{"compound": "amorphous Ga-Zn-O with Ga:Zn = 2:1", "system": "O atom (neighbours Ga at 1.84 Å (which has 4 O), Ga at 1.87 Å (5 O), Zn at 2.08 Å (4 O), Zn at 2.17 Å (5 O); 2.47 Å from the defect) at an O vacancy (charge +2; the missing O was bonded to 3 Ga; nearest metals Ga at 2.4 Å, Ga at 2.5 Å, Ga at 2.6 Å, Ga at 2.8 Å and Zn at 3.0 Å)", "method": "HSE06 ΔSCF on r²SCAN geometries", "remark": "not checked against measurements; a learned potential made the glass; includes a lasting rearrangement of the glass; without the cell's charged background, about 0.2 eV higher per unit of positive charge", "core-level O 1s binding-energy shift (relative to its element's mean in the defect-free film) [eV]": 0.01}
{"compound": "formation of [MoOCl2(OH)(H2O)2] and H2O from [MoOCl(OH)2(H2O)2], Cl⁻ and H⁺ in aqueous solution", "method": "r²SCAN-D4/SMD//B3LYP-D4 with no outer waters and a literature proton hydration energy", "remark": "not checked against measurements, and ωB97M-V/SMD's mean absolute error on binding constants is 8.1 log units", "log10 of the equilibrium constant at 25 °C": 6.3}
{"compound": "a-InGaZnO4 (cooling rate 3 K/ps)", "system": "Zn atom (bonded to 4 O; 3.88 Å from the defect) at interstitial H (charge +1; as a hydroxyl; nearest metals Ga at 2.3 Å, Zn at 2.4 Å, Zn at 2.5 Å, Ga at 2.6 Å and Zn at 3.2 Å)", "method": "r2SCAN meta-GGA", "remark": "such values missed their lab check; a learned potential made the glass", "quadrupole coupling C_Q of ⁶⁷Zn [MHz]": 11.7, "field-gradient asymmetry η": 0.41}
{"compound": "one absorbed water molecule (undissociated or split into a hydroxyl pair) in an amorphous oxide with cation ratio In:Ga:Zn = 1:4:1", "system": "charge 0, as two hydroxyls, with O bonded to In at 2.10 Å, In at 2.20 Å, and O bonded to Zn at 1.97 Å, In at 2.16 Å", "method": "r2SCAN meta-GGA", "remark": "a learned potential made the glass", "highest harmonic wavenumber of the defect's atoms, with the host held [cm-1]": 3553, "mean Bader charge of that O [e]": -1.26}
{"compound": "am-SiO2 with a surface OH concentration of 4.1 per nm²", "system": "surface O atom (bonded to H and Si, and to Al of the adsorbate; donating an H bond to O; 0.1 Å below the adsorbate-free surface's top heavy atom) beside intact adsorbed AlMe3, coverage 0.69 per nm²", "method": "r²SCAN on r²SCAN+rVV10 geometries", "remark": "one small patch, and a learned potential made the glass; the surface is metastable, as it has a lower form; at best metastable, as a reacted form is lower", "Bader charge of O (ground state) [e]": -1.57, "Bader charge of O (with the core hole, counting its charge) [e]": -0.92}
{"compound": "the gas-phase dissociative electron attachment e⁻ + AlBr3(NHMe2) → AlBr2(NHMe2) + Br⁻", "method": "r²SCAN-D4//ωB97X-D3(BJ)", "remark": "not checked against measurements", "thermochemical threshold energy at 0 K [eV]": 1.20}
{"compound": "amorphous multicomponent oxide with In, Ga and Zn cations in a mole ratio of 4:2:3", "system": "O atom (bonded to 1 In, 1 Ga and 2 Zn; 3.12 Å from the defect) at interstitial H (charge +1; as a hydroxyl; nearest metals Zn at 2.3 Å, In at 2.4 Å, Ga at 2.5 Å, Zn at 2.7 Å and In at 3.0 Å)", "method": "r2SCAN meta-GGA", "remark": "such values missed their lab check; a learned potential made the glass; includes a lasting rearrangement of the glass", "quadrupole coupling C_Q of ¹⁷O [MHz]": 2.64, "field-gradient asymmetry η": 0.50}
{"compound": "ordered Si0.5Ge0.5", "space_group": "#216", "system": "recoil event initiated on the germanium sublattice, bonded to 4 Si, 144-atom cell at 0 K, kicked about 3° off [111], 68° from pointing at a bonded neighbour, on a line that passes 2.1 Å from the Si atom 4.1 Å ahead, one trajectory after a recoil of 13.1 eV", "method": "r²SCAN molecular dynamics", "distance of the struck atom from its site (at 60.86 fs) [Å]": 2.84, "distance of the struck atom from its site (at 89.85 fs) [Å]": 3.61, "distance of the struck atom from its site (at 134.48 fs) [Å]": 4.59, "distance of the struck atom from its site (at 199.07 fs) [Å]": 5.35, "distance of the struck atom from its site (at 298.43 fs) [Å]": 5.22, "distance of the struck atom from its site (at 442.51 fs) [Å]": 4.31}
{"compound": "Ba-doped polar orthorhombic ZrO2 (Pca2₁) with Ba on 3.12% of cation sites and charge-compensating vacancies on 1.56% of O sites", "system": "(001) film at -3% biaxial strain, one quasi-random Zr31BaO63 cell, lowest unconstrained path found for polarization reversal in 32 formula units", "method": "HSE06 on r²SCAN+rVV10 geometries", "calculated band gap (at the transition state) [eV]": 5.21}
{"compound": "gas-phase dissociative ionization e⁻ + Ru(allyl)(cod) → Ru(allyl)⁺ + cod + 2 e⁻", "system": "cod: 1,5-cyclooctadiene", "method": "PBE0-D3(BJ)//ωB97X-D3(BJ)", "remark": "not checked against measurements", "thermochemical threshold energy at 0 K [eV]": 9.62}
{"compound": "amorphous HfO2 film surface with an areal OH density of 6.7/nm²", "system": "reaction MoCl5 → MoCl4* + Cl* at a full inhibitor layer of ethanol (bound by EtOH + OH* → C2H5O* + H2O; 5.9 per nm²), less one molecule per cell,, 1.19 nm² cell", "method": "rev-vdW-DF2//r²SCAN+rVV10", "remark": "not checked against measurements; its electronic state is in doubt; one patch of a glass that a learned potential made", "activation barrier (from the adsorbed state) [eV]": 1.84}
{"compound": "germanium dangling bond with two Ge neighbors and one O neighbor, near the interface between Ge(001) and GeO2", "system": "0.9 Å into the Ge from interface 1, total charge 0, reaction: Ge• + H2 → Ge-H + H", "method": "RPBE + transition-state theory with a kT/h prefactor", "remark": "one path at one site in one model; the released atom ends up bonded, not free; not checked against measurements", "log10 of the zero-point-corrected forward rate per second (at 125 °C)": -3.6, "log10 of the zero-point-corrected forward rate per second (at 400 °C)": 3.4}
{"compound": "gaseous SnH2(NHMe2)", "system": "name: (dimethylamine)dihydridotin", "method": "ωB97M-V without VV10//ωB97X-D3(BJ)", "remark": "not checked against measurements", "mean static electronic polarizability [Å³]": 13.3}
{"compound": "amorphous Ga-Zn oxide (Ga:Zn = 5:1)", "system": "Ga atom (bonded to 4 O; 3.20 Å from the defect) at an O vacancy (charge +2; the missing O was bonded to 3 Ga and 1 Zn; nearest metals Ga at 2.1 Å, Ga at 2.3 Å, Ga at 2.8 Å, Zn at 2.9 Å and Ga at 3.1 Å)", "method": "HSE06 on r²SCAN geometries", "remark": "such values missed their lab check; a learned potential made the glass; includes a lasting rearrangement of the glass", "quadrupole coupling C_Q of ⁷¹Ga [MHz]": -11.8}
{"compound": "gas-phase dissociative ionization e⁻ + SeCl(SMe) → SeCl⁺ + SMe + 2 e⁻", "method": "B2GP-PLYP-D3(BJ)//ωB97X-D3(BJ)", "remark": "not checked against measurements", "thermochemical threshold energy at 0 K [eV]": 11.68}
{"compound": "the gas-phase dissociative ionization e⁻ + Mo(EtCp)(NO) → Mo(EtCp)⁺ (rearranged) + NO + 2 e⁻", "method": "ωB97M-V//ωB97X-D3(BJ)", "remark": "not checked against measurements; a ground state's spin is unsure", "thermochemical threshold energy at 0 K [eV]": 8.74}